Calculated properties

Formula; Space group; Theory; Result
hexagonal Nb3LaO6; P63/mcm; hybrid DFT (HSE06); "theoretical least direct gap 2.15 eV; theoretical band gap with spin-orbit coupling 2.10 eV; density 6.34 g/cm³; energy above competing phases -62 meV/atom"
monoclinic CsSbAs; C2/m; r2SCAN+rVV10; theoretical least direct gap 0.66 eV
tetragonal ZrRb2As2; P42/mcm; hybrid DFT (HSE06); theoretical least direct gap 1.12 eV
LiCu4B10C10N10I5; P1; hybrid DFT (HSE06); "theoretical least direct gap 0.80 eV; theoretical band gap with spin-orbit coupling 0.80 eV"
orthorhombic Mg2Si5O12; Ima2; hybrid DFT (HSE06); theoretical least direct gap 6.95 eV
tetragonal Al2HgTe4; I-4; hybrid DFT (HSE06); "theoretical least direct gap 1.96 eV; theoretical band gap with spin-orbit coupling 1.67 eV"
tetragonal VTl3O5; P4/nmm; r2SCAN+U; "theoretical least direct gap 0.57 eV; theoretical band gap with spin-orbit coupling 0.39 eV"
tetragonal ZnBe4C5N10; P42/mmc; r2SCANh; "theoretical least direct gap 3.70 eV; density 1.67 g/cm³; energy above competing phases 80 meV/atom"
monoclinic CdHgO2; C2/m; hybrid DFT (HSE06); theoretical least direct gap 1.99 eV
tetragonal BeAg2SiO4; I-4; hybrid DFT (HSE06); theoretical least direct gap 3.08 eV
hexagonal CrWSi4; P6422; hybrid DFT (HSE06); theoretical least direct gap 1.15 eV
ZnTiMoO6; R3; hybrid DFT (HSE06); "theoretical least direct gap 4.58 eV; theoretical band gap with spin-orbit coupling 4.51 eV; density 4.77 g/cm³; energy above competing phases 101 meV/atom"